Simulation summary

m-O2Zr, Hg at the Zr position, net spin 1 μB at charge -1 and 0 μB at charge -2 / HSE (remark: one charge is never the lowest (negative U)) / transition level above valence band (-1/-2): 1.35 eV / transition level below conduction band (-1/-2): 3.94 eV
GaInO4Zn (P2/m), Ir at the Ga position, with its cations ordered, in its lowest form at each charge / HSE (remark: not checked against measurements) / transition level above valence band (+2/+1): 1.34 eV / pressure coefficient of the transition level's height above the valence band (+2/+1): -21 meV/GPa / pressure coefficient of the transition level's depth below the conduction band (+2/+1): 44 meV/GPa
zinc-blende TeZn, Al at the Zn position / DD-RSH-CAM (remark: spin-orbit coupling matters here, and is left out; this method missed its lab check) / transition level above valence band (+1/-1): 2.42 eV / transition level below conduction band (+1/-1): 0.38 eV
hexagonal GaN, Pt at the Ga position, net spin 2 μB at charge +1 and 3 μB at charge 0 / r²SCAN (remark: this method missed its lab check) / transition level above valence band (+1/0): 0.63 eV / transition level below conduction band (+1/0): 1.74 eV
monoclinic HfO2, complex of Si at the Hf position and an interstitial H atom, in its lowest form at each charge / DD-r²SCAN (remark: not checked against measurements) / transition level above valence band (+1/-1): 3.92 eV / pressure coefficient of the transition level's height above the valence band (+1/-1): 21 meV/GPa / pressure coefficient of the transition level's depth below the conduction band (+1/-1): -14 meV/GPa
diamond cubic Si (Fd-3m), interstitial W, in its lowest form at each charge / HSE / transition level above valence band (+1/0): 0.36 eV / pressure coefficient of the transition level's height above the valence band (+1/0): -15 meV/GPa / pressure coefficient of the transition level's depth below the conduction band (+1/0): -3 meV/GPa [expt.: Si (Fd-3m): defect level above the valence band 0.4 eV (for W, donor, interstitial W, DLTS)]
cubic CaF2, complex of O at the F position and an interstitial H atom, in its lowest form at each charge / HSE (remark: not checked against measurements) / transition level above valence band (+1/0): 1.98 eV / pressure coefficient of the transition level's height above the valence band (+1/0): -22 meV/GPa / pressure coefficient of the transition level's depth below the conduction band (+1/0): 98 meV/GPa
diamond-cubic Ge (Fd-3m), substitutional Hg atom, net spin 2 μB at charge 0 and 1 μB at charge -1 / DD-r²SCAN (remark: the spin is unsure; depends on the cell's size) / transition level above valence band (0/-1): 0.17 eV / transition level below conduction band (0/-1): 0.53 eV [expt.: Ge (Fd-3m): defect level above the valence band 0.087 eV (single crystal, for Hg, first acceptor level)]
cubic O3Y2, interstitial W atom / r²SCAN with HSE06 band edges (remark: a lower state may be missing; spin-orbit coupling matters here, and is left out; less sure for a partly filled d or f shell; the host's gap may be too narrow) / transition level above valence band (+1/0): 4.24 eV / transition level below conduction band (+1/0): 1.41 eV
β-Si3N4 (P63/m), vacancy of N, in its lowest form at each charge / DD-r²SCAN (remark: not checked against measurements) / transition level above valence band (+1/0): 3.38 eV / pressure coefficient of the transition level's height above the valence band (+1/0): 5 meV/GPa / pressure coefficient of the transition level's depth below the conduction band (+1/0): 9 meV/GPa
selenium substituting for tin in a free-standing black-phosphorus-like puckered SnSe monolayer / r²SCAN+rVV10 (remark: depends on the cell's size; the same atoms are lower as another defect; one charge is never the lowest in HSE06 (negative U); such values missed their lab check) / transition level above valence band (0/-1): 0.27 eV / transition level below conduction band (0/-1): 1.11 eV / transition level relative to the vacuum level (0/-1): -4.38 eV
Cl on Se's site in free-standing monolayer 2H-WSe2 / r²SCAN+rVV10 + spin-orbit coupling (remark: such values missed their lab check) / transition level above valence band (+1/0): 0.90 eV / transition level below conduction band (+1/0): 0.51 eV / transition level relative to the vacuum level (+1/0): -4.19 eV / transition level above valence band (0/-1): 1.50 eV / transition level below conduction band (0/-1): -0.08 eV / transition level relative to the vacuum level (0/-1): -3.59 eV